Simulation summary

clean (0001) surface of ruthenium, reaction HfCp2Me2 → C12H15Hf* + H* (by C-H scission; HfCp2Me2 = bis(cyclopentadienyl)dimethylhafnium) at a full inhibitor layer of acetylacetone (enol) (bound by Hacac → C5H7O2* + ½ H2; 2.5 per nm²), simulation cell cross-section 1.57 nm²; r2SCAN+rVV10 (remark: the inhibitors move aside, over an unknown barrier); net Bader charge of the reacting Ru atom at the TS 0.10 e; net Bader charge of the reacting C atom at the TS -0.29 e; net Bader charge of the reacting H atom at the TS -0.01 e
bare cubic TaN(100), distorted, inhibitor layer of aniline (bound by aniline → C6H6N* + ½ H2), surface cell area 1.54 nm², 0.6 molecules nm⁻²; r2SCAN+rVV10 (remark: its electronic state is in doubt); mean N-Ta bond length to the surface 2.26 angstrom; mean C-Ta bond length to the surface 2.21 angstrom; mean Bader charge of the largest adsorbed fragment of a molecule -0.55 e; change in the cell's dipole moment from the uninhibited surface (positive if its positive end points outward) 0.21 e Å
bare TiN(100), reaction [C4H4N]* + Mo(CO)6 → [C4H4N]Mo(CO)5* + CO at a full inhibitor layer of pyrrole (bound by pyrrole → C4H4N* + ½ H2; 3.9 per nm²), less one molecule per cell,, 1.78 nm² cell, gas at 10 Pa; transition-state theory on optB88-vdW//r2SCAN+rVV10 (remark: not checked against measurements; from a constrained structure, not a true saddle; with estimated vibrations); base-10 logarithm of the per-site net rate in s⁻¹ at 150 °C, assuming no competing reactions -8.1
bare Cu(111), bis(ethylcyclopentadienyl)ruthenium adsorbed on a full inhibitor layer of 1,2,4-triazole (bound by triazole → C2H2N3* + ½ H2; 5.4 per nm²), 1.48 nm² cell, gas at 10 Pa; transition-state theory on optB88-vdW//r2SCAN+rVV10 (remark: not checked against measurements; with estimated vibrations); log₁₀ of the equilibrium fractional surface coverage of the undissociated molecule at 250 °C, reactions excluded -4.7